{"formula": "aqueous cleavage of the Si-C bond of Si(OH)3-CH2SiH3 (a cluster model of SiC or SiCO) by water (helped by NH3)", "case": "3 additional explicit H₂O, etchant at 1 mol L⁻¹, associative reaction path", "xc": "LC-ωPBE-D3(BJ)/SMD//B3LYP-D4", "remark": "this method missed its lab check; the change with temperature is unreliable", "base-10 logarithm of the per-bond Eyring rate in s⁻¹ at 80 °C and an etchant concentration of 1 mol L⁻¹": -10.6}
{"formula": "bare W(110)", "case": "reaction HfCp(NMe2)3 → C11H22HfN3* + H* (by C-H scission; HfCp(NMe2)3 = (cyclopentadienyl)tris(dimethylamido)hafnium) at a full inhibitor layer of aniline (bound by aniline → C6H6N* + ½ H2; 2.0 per nm²), 1.48 nm² cell", "xc": "optB88-vdW//r2SCAN+rVV10", "remark": "not checked against measurements; its electronic state is in doubt", "activation energy from the adsorbed state [eV]": 0.79}
{"formula": "SiCl(NH3) + Cl⁺ + 2e⁻ channel in the electron ionization of gas-phase SiCl2(NH3)", "xc": "r2SCAN-D4//ωB97X-D3(BJ)", "remark": "not checked against measurements", "thermochemical threshold Eth(0 K) [eV]": 17.42}
{"formula": "aqueous-phase reaction SiH2(OH)-Si(SiH3)(GeH3)2 + HF2⁻ (Si–Si cleavage, SiGe cluster model)", "case": "3 additional explicit H₂O, etchant at 1 mol L⁻¹, associative reaction path", "xc": "ωB97M-V/SMD//B3LYP-D4", "remark": "this method missed its lab check", "Gibbs energy change ΔG for forming the prereaction complex from the separated reactants at 25 °C [kJ/mol]": 19.5, "free energy of TS1 with respect to the isolated reactants at 25 °C (Si–F formation with 2 H transfers) [kJ/mol]": 48.2, "relative free energy ΔG of the adduct IM1 at 25 °C (separated reactants taken as zero) [kJ/mol]": 26.5, "free energy of the Si–Si cleavage transition state TS2 at 25 °C relative to the reactants at infinite separation [kJ/mol]": 37.5, "Gibbs free energy of the second intermediate (bond cleaved, new group on the central atom) relative to the separated reactants at 25 °C [kJ/mol]": 17.9, "relative Gibbs energy of the third transition state (hydrogen transfer, 25 °C, separated reactants = 0) [kJ/mol]": 36.1}
{"formula": "amorphous phase of In-Ga-Zn-O with 1:4:1 cation stoichiometry", "case": "In atom (bonded to 6 O; 3.38 Å from the defect) at interstitial H (charge -1; as H on metal; nearest metals Ga at 1.6 Å, Ga at 2.2 Å, Ga at 3.2 Å, Ga at 3.3 Å and In at 3.4 Å)", "xc": "LAK on r2SCAN geometries", "remark": "such values missed their lab check, which had only other elements; a learned potential made the glass; usually not the lowest form at this charge; includes a lasting rearrangement of the glass", "¹¹⁵In C_Q [MHz]": -338}
{"formula": "GeH4 adsorbed on amorphous Al2O3 with 7.2 OH per nm²", "case": "coverage 0.90 per nm², intact", "xc": "r2SCAN+rVV10", "remark": "one small patch, and a learned potential made the glass; the surface is metastable, as it has a lower form", "q_ads (Bader, net) [e]": 0.01, "adsorption-induced vacuum level shift [eV]": -0.02}
{"formula": "dimerized (100) face of Si0.5Ge0.5 (2×1 reconstruction, every dimer atom singly H-terminated)", "case": "reaction Si-H* + GeH4 → Si-GeH3* + H2, surface cell area 1.22 nm²", "xc": "rev-vdW-DF2//r2SCAN+rVV10", "remark": "r2SCAN+rVV10 missed its lab check on barriers; one random arrangement of the alloy; other bonds change too", "activation energy from the adsorbed state [eV]": 2.07, "energy of the transition state with respect to the separated reactants [eV]": 1.87}
{"formula": "lone bismuth adatom on suspended monolayer graphene with a subnanometre pore of one missing C6 ring, its 6 rim atoms replaced by nitrogen", "case": "in its adsorbed configuration", "xc": "r2SCAN+rVV10", "Bi Bader charge [e]": 1.12, "Bi magnetic moment (Hirshfeld) [μ_B]": 0.00, "total spin magnetic moment [μ_B]": 0, "shortest Bi-N distance [angstrom]": 2.38}
{"formula": "reactant complex of the gas-phase insertion WH2Cp2 + SiCl2 → WH(SiHCl2)Cp2", "case": "spin multiplicity 1", "xc": "ωB97X-D3(BJ)", "d(W–H) for the bond broken by the reaction [angstrom]": 1.73, "Mayer bond order (MBO) of the W–H bond cleaved during the reaction": 0.64, "W–Si distance (bond formed in the reaction) [angstrom]": 3.03, "MBO(W–Si) for the bond formed during the reaction": 0.45, "Si–H distance (bond formed in the reaction) [angstrom]": 1.86, "MBO(Si–H) for the bond formed during the reaction": 0.25}
{"formula": "reaction Ti(CH3CH(CH3)O)4* → Ti(CH3CH(CH3)O)3* + CH3CH(CH3)O* on Si-terminated C49-TiSi2(021) (axes a < c < b)", "xc": "optB88-vdW//rev-vdW-DF2", "remark": "the same calculation in rev-vdW-DF2 missed its lab check", "forward barrier Ea,fwd, referenced to the adsorbed reactant [eV]": 0.31, "apparent activation barrier, referenced to the gas-phase reactant [eV]": -1.71}
{"formula": "monoclinic HfO2", "sg": "P2_1/c", "case": "manganese hopping between interstitial positions, path: the lowest for long-range travel within one plane, charge +3", "xc": "DFT-r2SCAN", "remark": "a rival form or path lies close; the supercell may bias an open shell's anisotropy; not checked against measurements", "rate of change of the diffusion barrier with equibiaxial tensile strain in the (001) plane [meV/%]": -16, "strain coefficient of the migration energy under uniaxial tension along [100] [meV/%]": -82}
{"formula": "alpha-quartz SiO2", "case": "pair made of interstitial oxygen and an arsenic-for-silicon substitution (O_i–As_Si), charge 0, spin 1/2, about C1 symmetry, nucleus: Si with 4 O at 1.61 to 1.62 Å, 2.98 Å from the atom with the most spin", "xc": "PBEsol on HSE06 geometries", "site spin magnetisation (Voronoi-cell integration) [electrons]": -0.001}
{"formula": "fluorine–iridium neutral-atom pair in isolation", "case": "state: lowest found, energy reference: free atoms", "xc": "scalar-relativistic PBE0", "remark": "not checked against measurements", "interaction energy at a separation of 0.2 Å [eV]": 10768.5, "interaction energy at a separation of 0.25 Å [eV]": 6639.2, "interaction energy at a separation of 0.3 Å [eV]": 4273.2, "interaction energy at a separation of 0.35 Å [eV]": 2845.7, "interaction energy at a separation of 0.4 Å [eV]": 1970.5, "interaction energy at a separation of 0.45 Å [eV]": 1406.5}
{"formula": "CH3CH(CH3)N adsorbate on NiSi2(111), Si-terminated", "xc": "optB88-vdW//rev-vdW-DF2", "remark": "the same calculation in rev-vdW-DF2 missed its lab check", "energy of formation from CH4(g), NH3(g) and H2(g) [eV]": 2.10}
{"formula": "bare Ru(0001)", "case": "Hf atom (bonded to 4 Cl, and to 2 Ru of the surface) of intact adsorbed HfCl4, coverage 0.99 per nm²", "xc": "RPBE ΔSCF on r2SCAN+rVV10 geometries", "remark": "its lab check passed, but had no case like this; its calibration, in a metal, may not carry over; less sure for a transition metal in a compound", "Hf 4f7/2 BE (vs. EF, one-point calibration to experiment) [eV]": 15.44}
{"formula": "amorphous InGaZnO4 of low density (5.53 g/cm³)", "case": "Zn atom (bonded to 4 O; 2.54 Å from the defect) at interstitial H (charge -1; as H on metal; nearest metals Zn at 1.6 Å, Zn at 1.7 Å, Zn at 2.5 Å, Zn at 2.9 Å and Zn at 3.1 Å)", "xc": "LAK on r2SCAN geometries", "remark": "such values missed their lab check; a learned potential made the glass; usually not the lowest form at this charge; includes a lasting rearrangement of the glass; the sign means little, as η is near 1", "C_Q(⁶⁷Zn) [MHz]": -26.9}
{"formula": "a single In adatom on bare InAs(110)", "xc": "HSE06//r2SCAN+rVV10", "remark": "the same calculation in r2SCAN+rVV10 missed its lab check on barriers", "lowest hopping diffusion barrier [eV]": 0.170, "ΔE_hop, second easiest direction [eV]": 0.445}
{"formula": "gas-phase reaction PbBr2 → PbBr + Br", "xc": "PBE0-D3(BJ)", "remark": "spin-orbit coupling is treated only roughly", "DH_298 (bond dissociation enthalpy) [kJ/mol]": 278.9, "reaction entropy change at 298 K, 1 bar [J/(mol K)]": 113}
{"formula": "Mo(110), with half a layer of O in threefold hollows (2×1)", "case": "band of the symmetric Mo-O stretch of O bonded to three Mo (mixed with the motion of the slab's own bonds; 8 modes per cell), 1.1 nm² cell", "xc": "r2SCAN+rVV10", "average interatomic distance in the bonds that stretch [angstrom]": 2.049, "Cartesian IFC between the bonded atoms in the bond direction [eV/Å²]": 8.7}
{"formula": "substitutional C on one S site with an adjacent S vacancy on the opposite side of free-standing monolayer 2H-WS2", "xc": "rev-vdW-DF2", "favored charge state with the Fermi energy at the gap centre [e]": 0.00}
{"formula": "the gas-phase dissociation RuOCl4 → RuCl4 + O", "xc": "ωB97M-V//ωB97X-D3(BJ)", "remark": "not checked against measurements; unsure, as CCSD(T) disagrees; a ground state's spin is unsure", "energy required to break the bond at T = 0 K [eV]": 2.89}
{"formula": "the reaction SiCl2I2* → SiCl2I* + I* on Si-terminated tetragonal WSi2(112)", "xc": "r2SCAN+rVV10//rev-vdW-DF2", "remark": "the same calculation in rev-vdW-DF2 missed its lab check; an adsorbate has partly split", "forward barrier Ea,fwd, referenced to the adsorbed reactant [eV]": 0.01}
{"formula": "carbon–cobalt neutral-atom pair in isolation", "case": "lowest-lying state found, unrestricted orbitals", "xc": "scalar-relativistic r2SCAN", "⟨S²⟩ at 1.4 Å": 0.75}
{"formula": "reaction cyclo[C(CF3)CHC(CF3)OSiHO]* → SiHOC(CF3)(CHC(CF3)(O))* on Rh(111)", "xc": "harmonic transition-state theory on rev-vdW-DF2", "remark": "this method missed its lab check on barriers", "base-10 logarithm of the forward reaction rate constant in s⁻¹ at 200 °C": 7.9, "base-10 logarithm of the forward reaction rate constant in s⁻¹ at 300 °C": 8.8, "base-10 logarithm of the forward reaction rate constant in s⁻¹ at 400 °C": 9.4, "log10 of the reverse rate coefficient in s⁻¹ at 300 °C": 11.7}
{"formula": "Ni substituting for one Ti atom at a depth of 1.3 Å in Al-terminated γ-TiAl(110)", "case": "4-atom cell indexing", "xc": "BEEF-vdW on rescaled rev-vdW-DF2 geometries", "remark": "the same calculation in rev-vdW-DF2 missed its lab check on pure metals", "Ni-for-Ti replacement energy (reference states: ferromagnetic solid for Ni, elemental solid for Ti) [eV]": 0.12, "segregation energy ΔE_seg referenced to a like site 4.2 Å beneath the surface (negative values favour this site) [eV]": -0.09}
{"formula": "MoCl5 on Si(100)-(2×1) bearing a NH2–H pair on every dimer in the same-side (non-alternating) arrangement along the row", "case": "molecular adsorption, coverage 0.85 nm⁻²", "xc": "r2SCAN+rVV10", "remark": "partly dissociated, with a bond stretched by over 18%; a bond of the surface opens", "E_def,surf [eV]": 1.69, "E(adsorbate in adsorbed geometry) − E(relaxed free adsorbate) [eV]": 2.04, "adsorbate-slab interaction energy, excluding deformation energies [eV]": -5.53, "nonlocal vdW term of the adsorption energy [eV]": -0.58, "ΔZPE of adsorption [eV]": 0.01, "highest harmonic wavenumber of the adsorbate [cm-1]": 484}
{"formula": "β-Si3N4(0001) with 6.0 NH2 and 6.0 NH per nm²", "case": "etch step (*N)2SiF2 + MeOH(g) → (*N)SiF2(OCH3) + *NH (MeOH breaking the Si-N back bond; once the site has reacted with 1 HF; the site also has a dative bond to *NH2), 1.50 nm² cell", "xc": "HSE06-D3(BJ)//r2SCAN+rVV10 with a ωB97M-V cluster correction", "remark": "r2SCAN+rVV10 missed its lab check on barriers; other bonds change too", "back-reaction barrier [eV]": 2.43}
{"formula": "rutile TiO2 with 1 Al for Ti and 1 V for Ti in 16 formula units", "case": "lowest arrangement found, stress-free, space group Cm, the ideal rutile cell's axes a ≤ b", "xc": "DFT-PBEsol", "remark": "not checked against measurements; the cell is polar, so this may be a frozen ferroelectric's response; undoped rutile TiO2 comes out much too soft; includes local shifts around the defects", "ionic polarisation using formal charges [μC/cm²]": 10.0}
{"formula": "gaseous Mo(C2H4)(CO)4", "case": "name: tetracarbonyl(ethylene)molybdenum", "xc": "PBE0-D3(BJ)//ωB97X-D3(BJ)", "remark": "not checked against measurements", "vertical ionisation energy (VIE) [eV]": 7.99, "adiabatic ionization potential [eV]": 7.79, "vertical first electron affinity [eV]": 1.14, "adiabatic electron affinity [eV]": 1.64, "VDE of the anion [eV]": 2.10}
{"formula": "substitutional lead at the Hf site in the 180° polarization domain wall lying on (010) in Pca2_1 Hf0.5Zr0.5O2", "case": "Pbca-like DW, reversed tetragonal mode, in-register polar layers, c-layered cations, q = 0, defect at nonpolar parent position (0, 0, 0), ADW = 53 Å² per defect, DW motion via the through-cation-plane O path", "xc": "HSE06 on r2SCAN+rVV10 geometries", "remark": "not checked against measurements", "activation energy for the domain wall to step through the defect (easier direction) [eV]": 0.911, "barrier to the wall stepping through the defect in the less favourable direction [eV]": 0.944, "ΔE_barrier for the DW to pass the defect, overall, easier direction [eV]": 0.931, "overall barrier to wall passage through the defect, higher-barrier direction [eV]": 0.944, "ΔE‡ for motion of the undefected domain wall, same area of wall [eV]": 0.849}
{"formula": "Ta", "sg": "Im-3m", "case": "isolated 1.16 nm thick (100) slab, 7-monolayer film, J ∥ [001], 300 K", "xc": "PBEsol on rescaled r2SCAN geometries", "remark": "not checked against measurements", "Sharvin conductance per unit width [G₀/nm]": 16.1, "Sharvin conductance per unit area [×10¹⁵ S/m²]": 1.08, "per-area ballistic conductance ratio (G/A)/(G/A)_bulk": 0.586, "CRTA conductivity divided by the bulk value at identical τ": 0.467}
{"formula": "reaction Mo((CH3)3CN)* → Mo(CH3C(CH2)(CH3)N)* + H* on Si-terminated tetragonal MoSi2(112)", "xc": "optB88-vdW//rev-vdW-DF2", "remark": "the same calculation in rev-vdW-DF2 missed its lab check; the barrier may be too low, as DFT didn't follow the whole path", "forward barrier Ea,fwd, referenced to the adsorbed reactant [eV]": 1.11}